DFT results

Formula & Case & Functional & Remark & Result \\
\hline
hydrogenated amorphous SiC with 42 atomic percent hydrogen (simulated as Si$_{40}$C$_{44}$H$_{60}$) & reaction Si-CH3 + CH3OH → Si-OCH3 + CH4 of one molecule with one Si-CH3 bond, a single bond of length 1.85 Å selected for low TS energy, target Si bound to 4 C, departing C bound to 3 H plus 1 Si at 105°, 111° and 116° from the bond & PBE0-D3(BJ) on r2SCAN+rVV10 geometries & the glass is a bond-switching model & calculated band gap E$_g$ at Γ of the pristine host (no molecule present) 4.57 eV; calculated supercell band gap at Γ with the unreacted molecule nearby 4.58 eV; calculated electronic gap of the cell at k = 0 in the transition state (TS) 4.54 eV; calculated HOMO–LUMO gap of the product cell at Γ 4.56 eV \\
a-GeO$_2$ & reaction Ge-O + HBr → Ge-Br + H-O of one molecule with one Ge-O bond, attack at the Ge of one GeO4 unit, 1.75 Å bond taken as typical, leaving O shared by 2 Ge with a bridging angle of 135° & PBE0-D3(BJ) on r2SCAN+rVV10 geometries & a learned potential made the glass; the highest of 2 saddles; the attacked bond doesn't fully break & calculated electronic gap of the cell at k = 0 in the transition state (TS) 5.27 eV \\
a-GeSe$_2$ & reaction Ge-Se + H2S → Ge-SH + H-Se of one molecule with one Ge-Se bond, at one 2.39 Å bond picked as typical, with the attacked Ge bonded to 4 Se, and the leaving Se to 1 Se and 1 Ge at an angle of 102° to the bond & PBE0-D3(BJ) on r2SCAN+rVV10 geometries & a learned potential made the glass & calculated band gap E$_g$ at Γ of the pristine host (no molecule present) 2.39 eV; calculated supercell band gap at Γ with the unreacted molecule nearby 2.36 eV; calculated HOMO–LUMO gap of the product cell at Γ 2.44 eV \\
organosilicate glass (SiCOH) with one methyl group to three Si (modelled as Si30C10O55H30) & reaction Si-O + HBr → Si-Br + H-O of one molecule with one Si-O bond, at one 1.62 Å bond picked for a low transition state, with the attacked Si bonded to 4 O, and the leaving O to 2 Si at an angle of 122° to the bond & PBE0-D3(BJ) on r2SCAN+rVV10 geometries & the glass is a bond-switching model & calculated band gap E$_g$ at Γ of the pristine host (no molecule present) 8.08 eV; calculated supercell band gap at Γ with the unreacted molecule nearby 7.44 eV \\
a-InGaZnO$_4$ & reaction Zn-O + H2 → Zn-H + H-O of one molecule with one Zn-O bond, at one 1.99 Å bond picked for a low product, with the attacked Zn bonded to 4 O, and the leaving O to 1 Ga, 1 Zn and 1 In at angles of 100° and 116° to the bond & PBE0-D3(BJ) on r2SCAN+rVV10 geometries & a learned potential made the glass; reducing the cations instead may be far more favourable & calculated electronic gap of the cell at k = 0 in the transition state (TS) 3.48 eV; calculated HOMO–LUMO gap of the product cell at Γ 3.46 eV \\
amorphous Si$_{46}$N$_{32}$C$_{26}$H$_{28}$ (SiCN:H, [H] = 21 at.%) & reaction Si-N + H2 → Si-H + H-N of one molecule with one Si-N bond, single typical site: bond length 1.79 Å, Si under attack with 4 N neighbors, departing N with 3 Si neighbors and angles to the bond of 115° and 124° & PBE0-D3(BJ) on r2SCAN+rVV10 geometries & the glass is a bond-switching model; this glass's gap and easiest reactions may be those of defects & calculated band gap E$_g$ at Γ of the pristine host (no molecule present) 4.65 eV; calculated supercell band gap at Γ with the unreacted molecule nearby 4.67 eV; calculated electronic gap of the cell at k = 0 in the transition state (TS) 4.67 eV; calculated HOMO–LUMO gap of the product cell at Γ 4.62 eV \\